DFT results

* K4Ba2GeP4 (space group Cc): r²SCAN+rVV10 effective mass of electrons 0.32 m_0
* orthorhombic K2ZnTe2 (space group No. 72): r²SCAN+rVV10 effective mass of electrons 0.85 m_0